DFT results

PBE0 gives quadruple perovskite YMn3Al4O12 (remark: not the ground state) a calculated width of the largest electronic gap close to EF of 5.037 eV, a calculated occupied-unoccupied gap of 5.037 eV and a largest local magnetic moment (spin contribution) of 3.826 Bohr magnetons. r2SCAN meta-GGA predicts that Y3Cu4Si2Ge2 (space group Cm, No. 8) has a V/N of 17 Å^3/atom. MACE-MPA-0 (machine-learned potential) gives the (110) surface of ordered Ba0.25Ca0.75Se (space group P4/mmm, No. 123) (12.2 Å film) a surface formation energy of 0.3 J/m2. HSE06+D3(BJ) predicts that S (space group P3221) has a calculated energy band gap of 3.1 eV. As measured, S (Fddd) has a band gap of 2.65 eV (298 K).